Computed values

KScTeSe [R3m] was studied in r2SCAN+rVV10, where its mean Bader basin volume (K) equals 21.4 Å³, its mean Bader basin volume (Sc) equals 11.5 Å³, its mean Bader basin volume (Te) equals 44.1 Å³ and its mean Bader basin volume (Se) equals 37.7 Å³. Within DFT (r2SCAN), intermetallic Y2CoAuAl4 [Amm2] is found to have a mean Bader basin volume (Y) of 16.1 Å³, a mean Bader basin volume (Co) of 27.7 Å³, a mean Bader basin volume (Au) of 34.4 Å³ and a mean Bader basin volume (Al) of 13.9 Å³. Within DFT (r2SCAN), intermetallic CaHfNi2 [P4/mmm] is found to have a resistivity times mean free path along worst axis of 14.4 ×10⁻¹⁶ Ω m². Y3Ag4Sn2Si2 (yttrium silver tin silicide) [Immm] was studied in DFT (r2SCAN), where its plasma frequency equals 2.92 eV, its rms Fermi velocity equals 5.54 ×10⁵ m/s, its resistivity times mean free path equals 35.2 ×10⁻¹⁶ Ω m², its lowest plasma frequency equals 1.96 eV, its highest plasma frequency equals 3.97 eV and its resistivity times mean free path along best axis equals 20.5 ×10⁻¹⁶ Ω m². SrLaMnTaO6 [Pc] was studied in r2SCAN+U, where its mean spins with what they induce (Mn) equals 5 μB. Within r2SCAN+U+rVV10, NH4WCl6 [C2/c] is found to have a hole mass (along a) of 4.5 m_e, a hole mass (along b) of 6.4 m_e and a hole mass (normal to the ab plane) of 50 m_e. Ba2(PO4)I [P21/c] was studied in DFT (r2SCAN), where its mean electron mass equals 0.52 m_e. intermetallic Mg2Ti2Ir3 [R-3m] was studied in DFT (r2SCAN), where its interband ε2 (3 eV) equals 20 and its interband ε2 (5 eV) equals 10. C16H15FN4O [P-1] was studied in r2SCAN+rVV10, where its electron density of states mass equals 5.6 m_e, its effective density of conduction states at 300 K equals 3.3e+20 per cm³, its distance to the next conduction band equals 0.07 eV, its hole mass equals 2.9 m_e, its hole density of states mass equals 7.0 m_e and its effective density of valence states at 300 K equals 4.7e+20 per cm³. GeO2 [R32] was studied in DFT (r2SCAN), where its distance to the next valence band equals 0.19 eV. 99Ru Mössbauer spectroscopy of intermetallic MgV4Ru5 [P4/mmm] was studied in DFT (r2SCAN), where its mean isomer shift against Ru metal equals 0.02 mm/s. Y2Ni3GaGe4 [P-4m2] was studied in DFT (r2SCAN), where its energy of formation equals -0.66 eV/atom.